Calculated properties

When the (100) surface of Cd4ZnSTe4 (Imm2) (6.7 Å film) is calculated with HSE (remark: doubtful: the cells may differ in a second way, such as a distortion that only some of them made, so their differences needn't come from the stated change), the calculated band gap is 2.07 eV.